At the PET-MAD-S 1.6 (machine-learned potential) level, AgHg2BS4 (space group Pmn21) shows a bulk modulus of 66 GPa. According to PET-OMAD-S (machine-learned potential), PbGe5 (space group P63mc) has a bulk modulus of 53 GPa. According to PBEsol, Al10MoNb (space group No. 149) has a bulk modulus of 120 GPa. According to PBEsol, ordered Sr0.75Ca0.25O (space group No. 65) has a bulk modulus of 98 GPa. According to PBEsol, Sn4AgCo2 (space group No. 166) has a bulk modulus of 104 GPa. According to SevenNet-0 (machine-learned potential), W2TiSb (space group No. 131) has a bulk modulus of 218 GPa. According to HSE12s, InCuSc (space group No. 216) has a bulk modulus of 76 GPa. At the PET-MAD-S 1.6 (machine-learned potential) level, V2SrBa2O8 (space group No. 166) shows a bulk modulus of 79 GPa.